Calculated properties

With DFT-r2SCAN, we obtain for the (130) surface of Ti2TaC3 (Immm) (remark: on (130), O next to Ta, H to C) a final-state energy for H<sub>2</sub>O dissociation onto adjacent sites (r2SCAN) of -0.77 eV.

With DFT-r2SCAN, we obtain for NaIrGe (P4/nmm) a shear modulus of elasticity of 36 GPa and an elastic modulus (E) of 90 GPa.

With DFT-r2SCAN, we obtain for Y<sub>3</sub>Rh<sub>7</sub>Ge<sub>4</sub> (C2/m) a V/N of 16.8 Å³ per atom.

With r²SCAN+rVV10, we obtain for MgGeTeO<sub>6</sub>(100) (P4<sub>2</sub>nm) a γ<sub>surf</sub> of 1.51 J m-2.